When a Ga atom (bonded to 4 O; 2.27 Å from the defect) at interstitial H (charge -1; as a hydroxyl; nearest metals Ga at 2.3 Å, Zn at 2.4 Å, Zn at 2.5 Å, Zn at 2.6 Å and In at 2.6 Å) in amorphous InGaZnO4 (cooled at 3 K/ps) is calculated with r²SCAN (remark: such values missed their lab check; a learned potential made the glass; it may ionize in a larger cell; metals trap two of the electrons, and in HSE06 such forms are almost never as stable as charge +1), the NQCC C_Q for Ga-71 is 15.2 MHz and the electric field gradient asymmetry parameter is 0.78. We ran PBEsol ΔSCF on r2SCAN+rVV10 geometries on a surface Al atom (bonded to 5 O, and to S of the adsorbate; 2.0 Å below the adsorbate-free surface's top heavy atom) beside intact adsorbed HexSH on amorphous Al2O3 with 7.2 OH groups/nm² (coverage 0.45 per nm²) (remark: its lab check passed, but had no case like this; one small patch, and a learned potential made the glass; the surface is metastable, as it has a lower form; its calibration, in a metal, may not carry over) and found that its binding energy Eb of the aluminum 2p3/2 level with respect to the vacuum level of the surface without adsorbates (calibrated to one measured line) is 79.46 eV. When a substitutional Al atom adjacent to a substitutional Be atom in diamond (carbon) (charge 0, spin 1/2, about Cs symmetry, nucleus: Be with 6 C at 1.63 to 1.89 Å and 1 Al at 1.94 Å, part of the defect, 3.4 Å from the atom with the most spin) is calculated with r2SCAN on HSE06 geometries, the isotropic hyperfine coupling constant for ⁹Be is 0.84 MHz, the ⁹Be dipolar HFC constant A_dip (A∥ = A_iso + 2A_dip) is -0.34 MHz, the ⁹Be quadrupole coupling constant is 1.47 MHz and the net spin within the atom's Voronoi cell is 0.008 electrons. We ran r²SCAN on Ta_i in amorphous Si3N4 (charge +3, mean over cells' lowest sites) (remark: a learned potential made the glass; the guest binds to a flaw of the glass in some cells) and found that its Ta Bader charge is 2.37 e and its spin moment of the whole cell (N↑ − N↓) is 0.0 μ_B. We ran r²SCAN on an added nitrogen atom in amorphous W4N (mean over cells, without zero-point energy) (remark: not checked against measurements; the glass itself settled at a site, which makes this unsure; the glass itself settled at a saddle, which makes this unsure; exchange with the host's own atoms wasn't searched, and may be easier; for H in metallic glasses such barriers are mostly above the measured ones; a learned potential made the glass) and found that its activation barrier for diffusion is 2.17 eV. When Ta at the Σ9 (221)[1-10] symmetric tilt grain boundary in fcc Rh (1.15 solute atoms per nm²) is calculated with RPBE (remark: the same calculation in r2SCAN missed its lab check), the E_seg at the most stable site (reference: most stable site in bulk Rh, negative = bound) is -0.19 eV. When a Ga atom (with a share of the trapped electrons; neighbours O at 1.83, 1.90 and 1.91 Å; nearest metal In at 2.64 Å; 1.48 Å from the defect) at an O vacancy (charge 0; the missing O was bonded to 1 In, 1 Ga and 1 Zn; nearest metals Ga at 1.5 Å, In at 1.8 Å, Zn at 2.5 Å, Ga at 3.3 Å and Ga at 3.5 Å) in amorphous In-Ga-Zn oxide (In:Ga:Zn = 1:4:1) is calculated with LAK ΔSCF on r2SCAN geometries (remark: not checked against measurements; a learned potential made the glass), the Ga 2p core-level shift (CLS) from the mean Ga binding energy in the pristine film is -0.79 eV. We ran r²SCAN on t-phase (P42/nmc) ZrO2 with La and Sc dopants on 6.25% and 6.25% of the cation sites and compensating vacancies on 3.12% of the O sublattice (stress-free, one quasi-random Zr28La2Sc2O62 cell) (remark: the same calculation in r2SCAN+rVV10 missed its lab check; the tetragonal cell is distorted, and is tetragonal only on average; the cell is held, and may deform if free; functionals disagree widely) and found that its εr^S (static, mean) is 74.2, its smallest principal component of the clamped static dielectric tensor is 26.9, its intermediate principal static dielectric constant at constant strain is 47.7 and its ε_max^S (static, largest principal value) is 147.9. We ran r²SCAN on B replacing Si adjacent to B replacing Si in 4H-silicon carbide in No. 186 (4H polytype, charge -1, C1 symmetry, local vibrational mode: the 5th highest of 5, mostly of atoms other than the defect's B and B, in a phonon gap) (remark: its lab check passed, but had no case like this) and found that its harmonic isotope shift for ¹¹B → ¹⁰B at both B atoms of the defect is 3.0 cm^-1 and its ¹²C→¹³C isotope shift of the harmonic frequency for one C atom 1.81 Å from the defect's B is -6.9 cm^-1. When crystalline silicon (Fd-3m) with 7.7×10²⁰ cm⁻³ of manganese impurities occupying 1.56% of the lattice sites (periodic array of neutral dopants, at the undoped r2SCAN lattice, site symmetry -43m, no spin-orbit coupling) is calculated with TASK on r2SCAN geometries (remark: not checked against measurements; its carriers are neither clearly free nor bound), the change in CBM energy due to doping, with the host atom cores as reference is 0.067 eV, the Bloch character retained by the conduction band edge is 93 %, the CBM weight on Mn is 6.7 % and the conduction-band-edge spin splitting ΔEc (minority − majority) is -0.077 eV. We ran r²SCAN on an O atom (bonded to 3 In and 1 Ga; 3.60 Å from the defect) at interstitial H (charge -1; as H on metal; nearest metals Ga at 1.6 Å, Ga at 2.9 Å, In at 3.0 Å, Zn at 3.5 Å and Ga at 3.5 Å) in amorphous In-Ga-Zn-O (In:Ga:Zn = 3:2:1) (remark: such values missed their lab check; a learned potential made the glass; usually not the lowest form at this charge) and found that its C_Q (e²qQ/h) of ¹⁷O is -1.42 MHz and its electric field gradient asymmetry parameter is 0.86. We ran GGA-PBEsol on an isolated Au adatom on W(211) (remark: the same calculation in r2SCAN+rVV10 missed its lab check on barriers) and found that its minimum activation energy for surface diffusion by hopping is 0.310 eV and its second-lowest directional hopping barrier for surface diffusion is 0.557 eV.